DFT results

When Cu substituting for Au in BaAu (Pnma) (1 in 16) is calculated with HSE06 hybrid DFT, the DOS near EF (about ±0.4 eV) is 0.554 states/eV per atom. We ran r²SCAN+D4 on a substitutional N impurity at the O site in Cs2RbOCl (Cmcm, orthorhombic) (1 out of 6) and found that its total spin magnetic moment of the cell is 1 μB and its largest atomic spin magnetic moment is 0.939 μB. When the (10-10) intermetallic Sr2CaAg3 surface (P-3m1, trigonal) (film thickness 4.6 Å) is calculated with r2SCAN meta-GGA, the specific surface energy is 0.60 J m-2. We ran DFT (PBEsol) on Rh substituting for Ag in delafossite AgInO2 (R-3m) (1 in 7) and found that its calculated HOMO-LUMO energy gap ΔEHL is 0.000 eV. We ran WC on the (100) surface plane of magnesium zinc telluride (MgZn2Te3) (I-4m2, tetragonal) (film thickness 10.9 Å) and found that its electron affinity (EA) is 3.61 eV. When a neutral Ni vacancy in LaNi2GeN (C2/c) (30-atom cell, from the pure elements) is calculated with DFT-LDA (remark: doubtful: it includes the strain energy of another functional's geometry), the defect formation energy is 1.50 eV. We ran HSE06 hybrid DFT on Rb2LiIrH6 (P-3m1) and found that its calculated lowest direct band-gap energy E_dir is 4.784 eV. We ran SevenNet-l3i5 (machine-learned potential) on the (11-20) surface plane of potassium lead phosphide (KPbP) (P63mc, hexagonal) (film thickness 8.3 Å) and found that its specific surface energy is 0.31 J m-2. When a neutral Si monovacancy (9-fold site) in zirconium ruthenium silicide (Zr3Ru2Si4) (C2/m, monoclinic) (27 atoms/cell) is calculated with r2SCAN meta-GGA, the DOS near EF (about ±0.4 eV) is 0.504 states/eV per atom. When a substitutional Zn impurity at the Al site (site 1 of 5) in indium gallium aluminum arsenide (InGa2Al5As8) (Cm, monoclinic) (1 out of 10) is calculated with DFT (PBEsol), the ΔE_sub is 1.06 eV. When the (110) intermetallic YRhPdIn surface (F-43m, cubic) (film thickness 9.4 Å) is calculated with DFT (PBEsol), the vacuum work function is 3.70 eV. When a neutral Pt monovacancy (site 4 of 5) in intermetallic MgHfPt14 (P4/mmm, tetragonal) (32 atoms/cell) is calculated with optB88-vdW, the DOS near EF (about ±0.4 eV) is 1.050 states/eV per atom. We ran r²SCAN+D3(BJ)-ATM on a neutral O monovacancy (next to 5 Mg and 1 V) in magnesium vanadium zinc oxide (Mg6VZnO8) (P4/mmm, tetragonal) (32 atoms/cell) and found that its calculated largest Eg near the Fermi energy is 0.927 eV and its calculated HOMO-LUMO energy gap ΔEHL is 0.927 eV. We ran r2SCAN meta-GGA on calcium copper phosphide (CaCu4P2) (P42/mnm, tetragonal) and found that its cell parameter a is 7.256 Å, its length of lattice vector c is 3.777 Å, its volumetric mass density is 5.949 g cm⁻³, its average distance from each atom to its closest neighbor is 2.430 Å and its minimum nearest-neighbour distance is 2.356 Å. We ran r2SCAN meta-GGA on Mn substituting for Zr in Co2ZrSi2 (I4/mmm) (1 in 5) and found that its ΔE_sub is 2.70 eV. When InAlNSb (P3m1, trigonal) is calculated with vdW-DF-cx, the calculated electronic band gap is 0.00 eV. We ran HSE06 hybrid DFT on intermetallic SrCa3Ag2Pd2 (P-4m2, tetragonal) (remark: doubtful: it includes the strain energy of another functional's geometry) and found that its E_mix (ref. SrCa3Pd4 and SrCa3Ag4, both P4/mmm) is -2.289 meV/atom. We ran vdW-DF3-opt1 on intermetallic Y3NiIn2Ga3 (P31m, trigonal) and found that its DOS near EF (about ±0.4 eV) is 0.431 states/eV per atom. When a substitutional Nb impurity at the Mo site (site 2 of 3) in WMo3S7Te (Pm, monoclinic) (1 out of 12) is calculated with N12 (remark: doubtful: it includes the strain energy of another functional's geometry), the ΔE_sub is -0.25 eV. We ran HISS on Cs2HOCl (P21/m, monoclinic) and found that its calculated lowest direct band-gap energy E_dir is 6.011 eV. When a slab cut parallel to the (100) plane of intermetallic SrScHfPt2 (roughly 9 Å in thickness, outermost Pt sites occupied by Ni) is calculated with HSE06 hybrid DFT, the calculated electronic band gap is 0.00 eV. When Zr3GeO (Cmcm, orthorhombic) is calculated with HSE06 hybrid DFT, the calculated electronic band gap is 0.00 eV. When Bi substituting for Te (site 3 of 3) in Nb2W2Se5Te3 (P1) (1 in 6) is calculated with rev-vdW-DF2, the ΔE_sub is 0.87 eV. When intermetallic Ta3NbNi8Cu4 (Fmm2, orthorhombic) is calculated with r2SCAN meta-GGA, the volumetric mass density is 11.41 g cm⁻³, the average distance from each atom to its closest neighbor is 2.499 Å, the cell parameter a is 8.598 Å, the b-axis length is 10.41 Å, the length of lattice vector c is 8.837 Å and the mean Nb–neighbor distance (12 nearest neighbors) is 2.607 Å.